Within r2SCAN, fcc Au with Tl in place of Au at its Σ7 (321)[-111] symmetric tilt grain boundary (GB coverage: 1 Tl/(0.32 nm²), loading: tension along the GB normal, T: 0 K, lateral lattice: fixed, bicrystal: 44 sites, min. width: 5.1 Å, GB spacing: 12 Å, strain reference: clean bicrystal length) (remark: not fully relaxed) is found to have a radius of the largest void, to the nearest nucleus (at 21% strain) of 3.3 Å and a largest lateral slip between neighbouring atoms (at 21% strain) of 4.4 Å.